With DFT-LDA, we obtain for GeBi3SbS7 (space group P3m1, No. 156) (-1% biaxial strain in the (0001) plane) a cell volume per atom of 22.9 Å³/atom. With DFT-LDA, we obtain for Zn2GaIn3O8 (space group R-3m, No. 166) (+2.4% biaxial strain in the (0001) plane, other dimensions held) a calculated minimum direct band gap of 1.075 eV. Calculations on WMoSe2Te2 (space group P3m1) (+1% biaxial strain in the (0001) plane) with rev-vdW-DF2 yield a lattice parameter a of 3.453 Å, a unit-cell parameter c of 13.53 Å, a ρ of 8.241 g/cm³, a mean NN distance of 2.620 Å, a minimum first-shell coordination distance d_min of Se of 2.564 Å and a maximum first-shell bond length around selenium of 2.569 Å. With AM05, we obtain for SiGe (space group Pmc2_1, No. 26) a Voigt–Reuss–Hill shear modulus of 56.31 GPa and a Hill Young's modulus E_H of 136.9 GPa. Calculations on hafnium germanate (space group Cmmm, No. 65) with DFT (r2SCAN) yield an average electron effective mass of 0.36 m_e. Calculations on VTiNbO6 (space group Cm, No. 8) (+1.5% biaxial strain in the (001) plane) with DFT (PBE) yield a lattice parameter a of 14.74 Å, a lattice constant b of 3.067 Å, a unit-cell parameter c of 4.726 Å, a ρ of 4.474 g/cm³, a mean NN distance of 1.952 Å and a minimum first-shell coordination distance d_min of O of 1.864 Å. Calculations on Sn3SSe5 (space group R3, No. 146) with PET-OMAD-S+D3(BJ) (machine-learned potential) yield a min. optical phonon freq. at Γ (imag. as negative) of 65.17 cm-1. With SCAN, we obtain for Ni4P3S5 (space group R3, No. 146) (remark: doubtful: it includes the strain energy of another functional's geometry) a formation energy from the elements of -0.40 eV atom⁻¹.